Calculated properties

| Compound | Functional | Remark | Result |
|---|---|---|---|
| vertical aluminum oxychloride/hafnium trisulfide heterostructure of monolayers | r2SCAN+rVV10 with HSE06 band edges | this method failed a lab check: barrier for holes | hole barrier from the lower sheet into the upper 2.34 eV |
| vertical cadmium iodide/WSi₂N₄ heterostructure of monolayers | r2SCAN+rVV10 with HSE06 band edges | this method failed a lab check: barrier for holes | hole barrier from the lower sheet into the upper 0.970 eV |
| monoclinic strontium metaniobate (010) on top of PbFCl-type calcium hydride bromide (001) | r2SCAN+rVV10 | - | work of separation 0.372 J/m²; shortest distance across 2.85 Å; interface dipole -0.321 eV |
| hexagonal tantalum diboride (101̄1) on top of rhombohedral KYS₂(101̄4) | r2SCAN+rVV10 | this method failed a lab check: work of separation | work of separation 1.14 J/m² |
| V₃Ge/germanium(110) Schottky junction | r2SCAN with HSE06 band edges | - | electron barrier 0.560 eV; hole barrier 0.0930 eV |
| tetragonal AlInP₂(100) [zincblende (110)] on top of cubic SiC₂N₄(110) | r2SCAN+rVV10 | - | work of separation 0.757 J/m²; shortest distance across 1.93 Å; interface dipole 0.708 eV |
| In₀.₁₈₇₅Al₀.₃₁₂₅Ga₀.₅As₀.₆₈₇₅Sb₀.₃₁₂₅–InₓGa₁₋ₓAs (x = 0.625) heterointerface on InP(001) | HSE06+SOC | - | electron barrier from the first layer into the second -0.639 eV; hole barrier from the first layer into the second 0.113 eV; computed first layer's gap 1.06 eV; computed second layer's gap 0.536 eV |
| erbium antimonide/In₂AsP(001) Schottky junction | DFT-r2SCAN | - | interface energy -0.730 J/m² |
| cubic Pd₃Sn(100) on top of cubic germanium(100) | r2SCAN+rVV10 | - | shortest distance across 2.49 Å; interface dipole 0.479 eV |
| monoclinic tantalum diarsenide (101̄) on top of body-centered tetragonal indium(101), fit 2 | r2SCAN+rVV10 | - | work of separation 1.05 J/m²; shortest distance across 2.77 Å; contact potential 0.944 eV |
| monoclinic Nb₂Se(001) on rhombohedral barium hexafluorosilicate (101̄0) | r2SCAN+rVV10 with HSE06 band edges | this method failed a lab check: a barrier's change between two metals on one substrate | electron barrier 2.99 eV; hole barrier 7.33 eV |
| tetragonal tin(101) on top of monoclinic niobium diarsenide (101̄), fit 2 | r2SCAN+rVV10 | - | work of separation 1.08 J/m²; shortest distance across 2.72 Å; contact potential -1.03 eV |